DFT results

At the r2SCAN level, ordered In$_{0.25}$Al$_{0.75}$As [P3m1] (remark: without LO-TO splitting) shows a highest optical phonon frequency at Γ of 378 cm-1.
According to HSE06, InAlP2 [P-4m2] (at 1 GPa) (remark: without LO-TO splitting) has a highest optical phonon frequency at Γ of 440 cm-1.
According to MACE-MPA-0+D3(BJ) (machine-learned potential), HgCd$_5$Se$_4$Te$_2$ [P3m1] (+4.5% uniaxial strain along [11-20]) (remark: without LO-TO splitting) has a highest optical phonon frequency at Γ of 181 cm-1.
According to PBEsol, Ga$_2$Ni$_2$ScCa [P$\bar{3}$m1] (remark: without LO-TO splitting) has a highest optical phonon frequency at Γ of 250 cm-1.
At the MACE-MPA-0 (machine-learned potential) level, AlHfZr$_6$ [P$\bar{6}$m2] (remark: without LO-TO splitting) shows a highest optical phonon frequency at Γ of 181 cm-1.
According to rVV10, As4Se3Te3 [Cm] (-3% biaxial strain in the (100) plane) (remark: without LO-TO splitting) has a highest optical phonon frequency at Γ of 223 cm-1.
According to r2SCAN, Ni3In [P63/mmc] (remark: without LO-TO splitting) has a highest optical phonon frequency at Γ of 267 cm-1.
At the r2SCAN level, ordered LaAl$_{0.25}$Ga$_{0.75}$ [Cm] (-2% biaxial strain in the (001) plane) (remark: without LO-TO splitting) shows a highest optical phonon frequency at Γ of 288 cm-1.
At the MACE-MPA-0 (machine-learned potential) level, Cu$_5$Cr [P4/mmm] (remark: not the ground state; without LO-TO splitting) shows a highest optical phonon frequency at Γ of 224 cm-1.
At the LDA level, full-Heusler SnPd$_2$Hf (remark: without LO-TO splitting) shows a highest optical phonon frequency at Γ of 149 cm-1.
At the PET-OMAD-S (machine-learned potential) level, L10 IrNb (-1.5% uniaxial strain along [100]) (remark: without LO-TO splitting) shows a highest optical phonon frequency at Γ of 209 cm-1.
According to PBEsol, NaSbS2 [R3m] (remark: without LO-TO splitting) has a highest optical phonon frequency at Γ of 257 cm-1.
According to rVV10, PbCl$_4$ [I$\bar{4}$2m] (at 4.5 GPa) (remark: without LO-TO splitting) has a highest optical phonon frequency at Γ of 332 cm-1.
At the MACE-MPA-0 (machine-learned potential) level, Pd$_2$HfAg [P4/mmm] (remark: without LO-TO splitting) shows a highest optical phonon frequency at Γ of 154 cm-1.
According to MACE-MPA-0 (machine-learned potential), Zn$_2$AuZr$_3$ [P4/mmm] (remark: without LO-TO splitting) has a highest optical phonon frequency at Γ of 166 cm-1.
According to PET-OMat-S (machine-learned potential), MoTa$_4$Nb [P3m1] (remark: without LO-TO splitting) has a highest optical phonon frequency at Γ of 199 cm-1.